DFT results

## trigonal PdAuIn2 (P-3m1, No. 164), +3% biaxial strain in the (0001) plane
HSE06 results
theoretical band gap E_g: 0.00 eV

## monoclinic Cu2HgSnSe3Te (Cm, No. 8)
HISS results
remark: doubtful
theoretical band gap E_g: 0.76 eV

## monoclinic CuCl3 (C2/m, No. 12), -2.4% uniaxial strain along [001]
rVV10 results
theoretical band gap E_g: 0.36 eV

## cubic Ti2MoPt (Fm-3m, No. 225)
HSE12s results
theoretical band gap E_g: 0.00 eV

## laitakarite (Bi4Se2S)
r2SCAN+D3(BJ) results
theoretical band gap E_g: 0.00 eV

## trigonal Cu3Ir4Pb2 (P-3m1, No. 164)
r2SCAN+SOC results
theoretical band gap E_g: 0.00 eV

## trigonal In4N2PSb (P3m1, No. 156)
HSEsol results
theoretical band gap E_g: 0.00 eV

## tetragonal Sc5Co4Cu (P4/mmm, No. 123)
SG4 results
theoretical band gap E_g: 0.00 eV

## B3 BeS, -3% biaxial strain in the (001) plane
DD-r2SCANH results
theoretical band gap E_g: 4.33 eV
measured: unstrained BeS (F-43m): band gap = 5.5 eV

## tetragonal CaSc2Pt3 (P4/mmm, No. 123)
HSE12s+SOC results
theoretical band gap E_g: 0.00 eV

## cubic Ta2MoCr (Fm-3m, No. 225)
LAK results
theoretical band gap E_g: 0.00 eV

## AuVO3 (R-3)
OFR2 results
theoretical band gap E_g: 0.49 eV